Within DFT (PBE), CdHg2 [I4/mmm, no. 139] is found to have a ρ_calc of 10.93 g/cc, a unit-cell edge length a of 3.137 angstrom, a lattice parameter c of 15.86 angstrom and a mean Hg-site bond distance (CN = 12) of 3.355 angstrom. Measurements on it find a = 3.965, c = 8.607 Å (C11b).

Within DFT (PBE), CrNa2O2 [Immm, no. 71] is found to have a ρ_calc of 3.109 g/cc, a ⟨dNN⟩ of 2.131 angstrom, a unit-cell edge length a of 2.969 angstrom, a lattice parameter b of 4.719 angstrom, a lattice parameter c of 9.909 angstrom and a mean Cr-site bond distance (CN = 4) of 1.981 angstrom.

NiPtMn2 [Cmmm, no. 65] was studied in DFT (PBEsol), where its ρ_calc equals 11.33 g/cc, its ⟨dNN⟩ equals 2.606 angstrom, its unit-cell edge length a equals 5.605 angstrom, its lattice parameter b equals 6.728 angstrom, its lattice parameter c equals 2.828 angstrom and its mean Mn-site bond distance (CN = 12) equals 2.676 angstrom.

In2ScYO6 [R3, no. 146] was studied in DFT (PBEsol), where its ρ_calc equals 5.941 g/cc, its ⟨dNN⟩ equals 2.112 angstrom, its unit-cell edge length a equals 5.505 angstrom, its lattice parameter c equals 14.68 angstrom and its mean In-site bond distance (CN = 6) equals 2.203 angstrom.

Within DFT (PBEsol), ordered Al0.5Ga0.5N [R-3m, no. 166] is found to have a ρ_calc of 5.856 g/cc, a ⟨dNN⟩ of 2.054 angstrom, a unit-cell edge length a of 2.924 angstrom, a lattice parameter c of 14.33 angstrom and a mean Al-site bond distance (CN = 6) of 2.040 angstrom.

NbSiP [P4/nmm, no. 129] was studied in DFT (PBEsol), where its ρ_calc equals 5.672 g/cc, its ⟨dNN⟩ equals 2.534 angstrom, its unit-cell edge length a equals 3.397 angstrom, its lattice parameter c equals 7.712 angstrom and its mean P-site bond distance (CN = 9) equals 2.743 angstrom.

Within DFT (PBEsol), CdHfO3 [Cm] is found to have a ρ_calc of 9.169 g/cc, a ⟨dNN⟩ of 2.098 angstrom, a unit-cell edge length a of 13.48 angstrom, a lattice parameter b of 3.261 angstrom, a lattice parameter c of 5.586 angstrom and a lattice angle β of the conventional cell of 90.69 °.

Within DFT (PBEsol), Sr2SnZrO6 [Pmm2] is found to have a ρ_calc of 5.795 g/cc, a ⟨dNN⟩ of 2.187 angstrom, a unit-cell edge length a of 4.107 angstrom, a lattice parameter b of 8.155 angstrom, a lattice parameter c of 4.117 angstrom and a mean Sn-site bond distance (CN = 6) of 2.043 angstrom.

Within DFT (PBEsol), Ti3SnTe8 [P-4, no. 81] is found to have a ρ_calc of 6.513 g/cc, a ⟨dNN⟩ of 2.711 angstrom, a unit-cell edge length a of 6.344 angstrom, a lattice parameter c of 8.129 angstrom and a mean Te-site bond distance (CN = 2) of 2.785 angstrom.

Within DFT (PBEsol), ZrPtCo5Ge6 [Cmm2] is found to have a ρ_calc of 9.745 g/cc, a ⟨dNN⟩ of 2.429 angstrom, a unit-cell edge length a of 5.043 angstrom, a lattice parameter b of 8.849 angstrom, a lattice parameter c of 7.765 angstrom and a mean Pt-site bond distance (CN = 10) of 2.556 angstrom.

ZrN [P63/mmc] was studied in r2SCAN meta-GGA, where its ρ_calc equals 7.240 g/cc, its ⟨dNN⟩ equals 2.295 angstrom, its unit-cell edge length a equals 3.187 angstrom, its lattice parameter c equals 5.488 angstrom and its mean Zr-site bond distance (CN = 6) equals 2.295 angstrom. Measurements on ZrN (Fm-3m) find a density of 7.32 g/cm³ (theoretical density).

Within DFT (PBEsol), Mo3Sn2Ge5 [I-4m2, no. 119] is found to have a ρ_calc of 6.420 g/cc, a ⟨dNN⟩ of 2.513 angstrom, a unit-cell edge length a of 4.712 angstrom, a lattice parameter c of 20.70 angstrom and a mean Mo-site bond distance (CN = 4) of 2.467 angstrom.